{"compound": "tetragonal F12SrV2", "space_group": "#115", "method": "r²SCAN+rVV10", "mean Bader basin volume (Sr) [Å³]": 16.1, "mean Bader basin volume (V) [Å³]": 5.7, "mean Bader basin volume (F) [Å³]": 14.8}
{"compound": "Ca2Ag2In", "space_group": "P4/mbm", "method": "r²SCAN", "field gradient Vzz (In) [×10²¹ V/m²]": 9.58, "field gradient's asymmetry (In)": 0.00, "quadrupole coupling size (In) [MHz]": 179, "highest NQR line (In) [MHz]": 29.8}
{"compound": "tetragonal AgAu4Ca5", "space_group": "#123", "method": "r²SCAN", "mean Bader charge (Ca) [e]": 1.38, "mean Bader charge (Ag) [e]": -1.18, "mean Bader charge (Au) [e]": -1.43}
{"compound": "K3Co2Cl2F5", "space_group": "Imm2", "method": "r²SCAN+U", "hole mass (along c) [m_e]": 16, "hole mass (along a) [m_e]": 16}
{"compound": "rhombohedral AsSe3Te4Y8", "space_group": "#166", "method": "r²SCAN+rVV10", "width of hyperbolic range [eV]": 0.62, "mean interband ε2 from 800 to 2500 nm": 21}
{"compound": "monoclinic PRuS", "space_group": "#14", "method": "GW (G₀W₀@r²SCAN)", "computed band gap [eV]": 1.03}
{"compound": "monoclinic BaCu3Sb2", "space_group": "#12", "method": "r²SCAN", "interband ε2 (3 eV)": 14, "interband ε2 (5 eV)": 7.2}
{"compound": "orthorhombic Ag3CsSm2Te5", "space_group": "#63", "method": "r²SCAN+rVV10", "distance to the next valence band [eV]": 0.08}